{"compound": "rhombohedral InGaAsP", "space_group": "R3m", "method": "r²SCAN+rVV10", "mean Bader effective charge Q_B of In [e]": 0.85, "mean Bader effective charge Q_B of Ga [e]": 0.88, "mean Bader effective charge Q_B of As [e]": -0.84, "mean Bader effective charge Q_B of P [e]": -0.89}
{"compound": "tetragonal CaIr2Sb2", "space_group": "P4/nmm", "method": "DFT-r2SCAN", "mean Bader effective charge Q_B of Ca [e]": 1.45, "mean Bader effective charge Q_B of Ir [e]": -1.12, "mean Bader effective charge Q_B of Sb [e]": 0.40}
{"compound": "orthorhombic Cs3Ag2O4", "space_group": "Cmcm", "method": "DFT-r2SCAN", "mean Bader effective charge Q_B of Cs [e]": 0.83, "mean Bader effective charge Q_B of Ag [e]": 0.89, "mean Bader effective charge Q_B of O [e]": -1.07}
{"compound": "cubic Rb2KMoF6", "space_group": "Fm-3m", "method": "r²SCAN+U", "mean Bader effective charge Q_B of Rb [e]": 0.92, "mean Bader effective charge Q_B of K [e]": 0.88, "mean Bader effective charge Q_B of Mo [e]": 2.14, "mean Bader effective charge Q_B of F [e]": -0.81}
{"compound": "orthorhombic LaY3S4", "space_group": "Cmmm", "method": "DFT-r2SCAN", "mean Bader effective charge Q_B of La [e]": 1.49, "mean Bader effective charge Q_B of Y [e]": 1.75, "mean Bader effective charge Q_B of S [e]": -1.68}
{"compound": "rhombohedral Ta2W3Mo2", "space_group": "R-3m", "method": "DFT-r2SCAN", "mean Bader effective charge Q_B of Ta [e]": 0.70, "mean Bader effective charge Q_B of W [e]": -0.33, "mean Bader effective charge Q_B of Mo [e]": -0.20}
{"compound": "monoclinic C14H8O3", "space_group": "C2/c", "method": "r²SCAN+rVV10", "mean Bader effective charge Q_B of C [e]": 0.21, "mean Bader effective charge Q_B of H [e]": 0.08, "mean Bader effective charge Q_B of O [e]": -1.18}
{"compound": "orthorhombic HfRhZn2", "space_group": "Pmmn", "method": "DFT-r2SCAN", "mean Bader effective charge Q_B of Hf [e]": 1.62, "mean Bader effective charge Q_B of Rh [e]": -1.25, "mean Bader effective charge Q_B of Zn [e]": -0.19}
{"compound": "Ba3PdAs4", "space_group": "Immm", "method": "r²SCAN+rVV10", "mean Bader effective charge Q_B of Ba [e]": 1.30, "mean Bader effective charge Q_B of Pd [e]": -0.29, "mean Bader effective charge Q_B of As [e]": -0.90}
{"compound": "LiC6", "space_group": "P6/mmm", "method": "DFT-r2SCAN", "mean Bader effective charge Q_B of Li [e]": 0.89, "mean Bader effective charge Q_B of C [e]": -0.15}
{"compound": "orthorhombic CaIn2Te4", "space_group": "Cccm", "method": "r²SCAN+rVV10", "mean Bader effective charge Q_B of Ca [e]": 1.52, "mean Bader effective charge Q_B of In [e]": 0.82, "mean Bader effective charge Q_B of Te [e]": -0.79}
{"compound": "orthorhombic Hf3Ru4Ge", "space_group": "Pmmm", "method": "DFT-r2SCAN", "mean Bader effective charge Q_B of Hf [e]": 1.62, "mean Bader effective charge Q_B of Ru [e]": -1.22, "mean Bader effective charge Q_B of Ge [e]": 0.01}
{"compound": "monoclinic RbFe2Cl8", "space_group": "C2/m", "method": "r²SCAN+U+rVV10", "mean Bader effective charge Q_B of Rb [e]": 0.89, "mean Bader effective charge Q_B of Fe [e]": 1.61, "mean Bader effective charge Q_B of Cl [e]": -0.51}
{"compound": "cubic Sc12Ni6Ga", "space_group": "Im-3", "method": "DFT-r2SCAN", "mean Bader effective charge Q_B of Sc [e]": 1.26, "mean Bader effective charge Q_B of Ni [e]": -1.90, "mean Bader effective charge Q_B of Ga [e]": -2.63}
{"compound": "orthorhombic Fe2GeO5", "space_group": "Cmcm", "method": "r²SCAN+U", "mean Bader effective charge Q_B of Fe [e]": 1.93, "mean Bader effective charge Q_B of Ge [e]": 2.55, "mean Bader effective charge Q_B of O [e]": -1.28}
{"compound": "monoclinic Ag2CuGaF6", "space_group": "P21/c", "method": "DFT-r2SCAN", "mean Bader effective charge Q_B of Ag [e]": 0.77, "mean Bader effective charge Q_B of Cu [e]": 0.94, "mean Bader effective charge Q_B of Ga [e]": 2.16, "mean Bader effective charge Q_B of F [e]": -0.78}
{"compound": "CaPb3Br8", "space_group": "R-3m", "method": "r²SCAN+rVV10", "mean Bader effective charge Q_B of Ca [e]": 1.58, "mean Bader effective charge Q_B of Pb [e]": 1.18, "mean Bader effective charge Q_B of Br [e]": -0.64}
{"compound": "ZnMn2F6", "space_group": "Pnnm", "method": "r²SCAN+U", "mean Bader effective charge Q_B of Zn [e]": 1.51, "mean Bader effective charge Q_B of Mn [e]": 1.66, "mean Bader effective charge Q_B of F [e]": -0.81}
{"compound": "monoclinic Ba2Au7Ga2", "space_group": "C2/m", "method": "DFT-r2SCAN", "mean Bader effective charge Q_B of Ba [e]": 1.42, "mean Bader effective charge Q_B of Au [e]": -0.58, "mean Bader effective charge Q_B of Ga [e]": 0.61}
{"compound": "monoclinic RbNbOBr4", "space_group": "C2", "method": "r²SCAN+rVV10", "mean Bader effective charge Q_B of Rb [e]": 0.84, "mean Bader effective charge Q_B of Nb [e]": 2.42, "mean Bader effective charge Q_B of O [e]": -1.04, "mean Bader effective charge Q_B of Br [e]": -0.56}
{"compound": "tetragonal Ag5TeSe2", "space_group": "I4/mmm", "method": "r²SCAN+rVV10", "mean Bader effective charge Q_B of Ag [e]": 0.29, "mean Bader effective charge Q_B of Te [e]": -0.36, "mean Bader effective charge Q_B of Se [e]": -0.53}
{"compound": "trigonal Sc3AuZn2", "space_group": "P-3m1", "method": "DFT-r2SCAN", "mean Bader effective charge Q_B of Sc [e]": 1.53, "mean Bader effective charge Q_B of Au [e]": -2.17, "mean Bader effective charge Q_B of Zn [e]": -1.21}
{"compound": "orthorhombic ZrRhGa", "space_group": "Pnma", "method": "DFT-r2SCAN", "mean Bader effective charge Q_B of Zr [e]": 1.62, "mean Bader effective charge Q_B of Rh [e]": -1.36, "mean Bader effective charge Q_B of Ga [e]": -0.26}
{"compound": "monoclinic Ti3Ni2Rh2", "space_group": "C2/m", "method": "DFT-r2SCAN", "mean Bader effective charge Q_B of Ti [e]": 1.38, "mean Bader effective charge Q_B of Ni [e]": -0.77, "mean Bader effective charge Q_B of Rh [e]": -1.29}